DFT results

Formula; Space group; Functional; Remark; Energy of mixing from MgRh2O4 and ZnRh2O4 in the Fd-3m structure [meV/atom]
Rh4ZnMgO8; F-43m, #216; revPBE; doubtful: it includes the strain energy of another functional's geometry; -1.715